Simulation summary

* Mg3FeO4 [I4/mcm]: r2SCAN+U lowest energy among non-FM spin configurations, referenced to FM -75 meV per magnetic atom